Computed values

Li2CeSi2 (space group I4/mmm) was studied in PBE, where its highest magnetic moment on any atom equals 0.70 μ_B, its magnetic polarization J equals 0.00 T, its magnitude of the spin polarisation P at the Fermi energy equals 0.0 % and its min(E_non-FM) − E_FM equals -16 meV per magnetic atom.

Co2O3 (space group Fddd) was studied in r2SCAN+U, where its volumetric mass density equals 6.00 g/cm^3. In experiments on Co2O3 (phase not stated), the density is 5.18 g/cm³ (given as specific gravity).